Simulation summary

We ran PBEsol on vanadium at the Ti position (site 2 of 2) in ordered Ba₀.₅Sr₀.₅TiO₃ (Pm, no. 6) (12.5% V-doped) and found that its total spin moment per cell is 0.999 Bohr magnetons and its largest on-site spin moment is 0.720 Bohr magnetons.
We ran PBE on the neutral Na vacancy (site 3 of 3) in Na₃GdBr₆ (R3, no. 146) (30-atom simulation cell) and found that its total spin moment per cell is 20 Bohr magnetons and its largest on-site spin moment is 6.764 Bohr magnetons.
When Se substituting for Br in RbSn2AsBr2 (P-6m2) (1 in 8) is calculated with SCAN (remark: doubtful: the moment doesn't fit the electron count, so bands are partly filled on this k-mesh), the total spin moment per cell is 0.584 Bohr magnetons and the largest on-site spin moment is 0.058 Bohr magnetons.
When a neutral F interstitial in monoclinic NaOH (P21/m) (24-atom cell) is calculated with PBE0 (remark: doubtful), the total spin moment per cell is 0.000 Bohr magnetons and the largest on-site spin moment is 0.175 Bohr magnetons.
We ran PBE on a neutral As vacancy (site 2 of 5) in Ga3Al3As5Sb (P3m1) (36-atom cell) (remark: doubtful: the moment doesn't fit the electron count, so bands are partly filled on this k-mesh) and found that its total spin moment per cell is 0.641 Bohr magnetons and its largest on-site spin moment is 0.040 Bohr magnetons.
When P at the Si position (next to 4 Si) in ordered Sn₀.₂₅Si₀.₇₅ (R3m, no. 160) (site fraction 1/21) is calculated with LDA (remark: doubtful), the total spin moment per cell is 0.001 Bohr magnetons and the largest on-site spin moment is 0.000 Bohr magnetons.
We ran rSCAN on a neutral In vacancy in Rb3InS3 (C2/m) (28-atom cell) and found that its total spin moment per cell is 1 Bohr magnetons and its largest on-site spin moment is 0.240 Bohr magnetons.
When a neutral As interstitial in ordered Ga₀.₂₅Al₀.₇₅As₀.₅Sb₀.₂₅P₀.₂₅ (Pm, no. 6) (32-atom simulation cell) is calculated with LDA (remark: doubtful), the total spin moment per cell is 0.331 Bohr magnetons and the largest on-site spin moment is 0.157 Bohr magnetons.
When As substituting for S in tetragonal SiS2 (I-42d) (25% As) is calculated with r2SCAN, the total spin moment per cell is 1 Bohr magnetons and the largest on-site spin moment is 0.308 Bohr magnetons.
We ran r2SCAN on the neutral Sc vacancy (site 2 of 2) in ordered Sc₀.₇₅In₀.₂₅N (Cmmm, no. 65) (32-atom simulation cell) (remark: doubtful: the moment doesn't fit the electron count, so bands are partly filled on this k-mesh) and found that its total spin moment per cell is 2.862 Bohr magnetons and its largest on-site spin moment is 0.368 Bohr magnetons.
We ran PBE on Se at the Cl position (next to 6 K) in K₂NaCl₃ (P3̄m1, no. 164) (16.7% selenium-substituted, +1.5% equibiaxial strain in (0001) ∥ cubic {111}) and found that its total spin moment per cell is 1 Bohr magnetons and its largest on-site spin moment is 0.657 Bohr magnetons.
We ran PBE+D3(BJ) on a neutral C interstitial in C₅Si (P3m1, no. 156) (54-atom supercell under +0.75% (0001) biaxial strain ({111} of the parent cubic lattice)) (remark: doubtful) and found that its total spin moment per cell is 0.438 Bohr magnetons and its largest on-site spin moment is 0.216 Bohr magnetons.
When the neutral Cd vacancy in a sheet of CdF₂ (36-atom simulation cell) is calculated with PBE, the total spin moment per cell is 2 Bohr magnetons and the largest on-site spin moment is 0.118 Bohr magnetons.
When Sn at the Sb position (site 2 of 2) in a sheet of GeSb₂Se₄ (site fraction 1/8) is calculated with rev-vdW-DF2 (remark: doubtful), the total spin moment per cell is 0.154 Bohr magnetons and the largest on-site spin moment is 0.013 Bohr magnetons.
When Ti substituting for Ga (site 4 of 5) in InGa5P5As (P3m1) (5% Ti) is calculated with RPBE, the total spin moment per cell is 1 Bohr magnetons and the largest on-site spin moment is 0.830 Bohr magnetons.
We ran r2SCAN on the neutral P vacancy (site 2 of 2) in LaYP₂O₈ (I4̄m2, no. 119) (36-atom simulation cell) and found that its total spin moment per cell is 5 Bohr magnetons.